A (010)-oriented surface of BeZn3SeTe3 [Cm] (10.3-Å-thick slab) was studied in PBEsol+D3(BJ)+U (remark: doubtful: it includes the strain energy of another functional's geometry), where its surface energy equals 0.56 J/m2.